Simulation summary

PbGe<sub>3</sub>SSe<sub>2</sub>Te, 2D form / DFT-PBEsol (remark: doubtful) / electron affinity: 3.19 eV
Bi2Te3 (R-3m), sheet, 1 layer / PBE0@PBE / electron affinity: 3.86 eV [observed: Bi2Te3 (R-3m): electron affinity = 5.2 eV]
MgSnGe<sub>2</sub>O<sub>4</sub>, 2D form / DFT-PBEsol (remark: doubtful) / electron affinity: 2.92 eV
scandium aluminum oxide ScAlO<sub>3</sub> (#148), (11-20) surface plane, 10.0 Å thin film / DFT-PBE / electron affinity: 2.68 eV
ordered In<sub>0.4</sub>Ga<sub>0.2</sub>Al<sub>0.4</sub>As (#160), (11-20) surface plane, 6.2 Å thin film / DFT-PBEsol / electron affinity: 4.84 eV
RbCuBr3 (Pbcn), (010) surface, 6.1 Å film / DFT (r2SCAN) (remark: not the ground state) / electron affinity: 4.73 eV
SnGeO4 (Cmmm), (100) surface, 12.9 Å film / hybrid DFT (HSE06) / electron affinity: 6.87 eV
Ga<sub>2</sub>AlAsSb<sub>2</sub> (#156), (11-20) surface plane, 4.2 Å thin film / SCAN / electron affinity: 3.73 eV
SiSSe, sheet / HSE06@PBE (remark: doubtful) / electron affinity: 5.09 eV
ordered Zr<sub>0.5</sub>Ti<sub>0.5</sub>O<sub>2</sub> (#13), (001) surface plane, 10.3 Å thin film / HSEsol / electron affinity: 3.44 eV
MgSiN2, (110) film, about 10 Å thick (on the ordered crystal's own axes), with Ge for the outermost Mg / DFT-PBEsol / electron affinity: 3.37 eV
ordered Ga<sub>0.6</sub>Al<sub>0.4</sub>P<sub>0.2</sub>As<sub>0.8</sub> (#160), (11-20) surface plane, 8.1 Å thin film / DFT-PBE / electron affinity: 4.05 eV
potassium yttrium sulfide KYS<sub>2</sub> (#166), (11-20) surface plane, 10.1 Å thin film / revPBE / electron affinity: 2.23 eV
antifluorite Mg2Ge (Fm-3m), (111) surface, 18.4 Å film / DFT-PBEsol / electron affinity: 2.98 eV
Ga<sub>3</sub>Se<sub>2</sub>S (#8), 2D form, 2 layers thick / DFT (LDA) / electron affinity: 4.13 eV
In<sub>3</sub>AsSb<sub>2</sub> (#44), (010) surface plane, 6.9 Å thin film / PBE0+D3(BJ) / electron affinity: 3.83 eV
silver aluminum chloride AgAlCl<sub>4</sub> (#12), 2D form, number of layers: 1 / DFT (LDA) / electron affinity: 3.42 eV
Al<sub>2</sub>GaP<sub>2</sub>As (#156), (11-20) surface plane, 7.9 Å thin film / HSE06+D3(BJ) / electron affinity: 3.98 eV
zinc-blende GaN (F-43m), (110) surface, 9.5 Å film / DFT-PBEsol / electron affinity: 4.24 eV [observed: GaN (P63mc): electron affinity = 4.11 eV]
ordered Sn<sub>0.25</sub>Si<sub>0.75</sub> (#42), (010) surface plane, 14.4 Å slab, dangling bonds saturated with H / RPBE / electron affinity: 3.59 eV
InAlP2, (11-20) film, about 8 Å thick ({110} on the underlying cubic axes), with Sb for the outermost P / DFT (r2SCAN) / electron affinity: 3.78 eV
InGa2As3 (P3m1), (11-20) surface, 8.4 Å film / WC / electron affinity: 3.85 eV
skippenite (Bi2Se2Te) (R-3m), sheet, 3 layers / PBE0@PBE / electron affinity: 4.42 eV
ordered GaP<sub>0.5</sub>As<sub>0.5</sub> (#115), (100) surface plane, 9.8 Å thin film / HSE06@PBE / electron affinity: 4.04 eV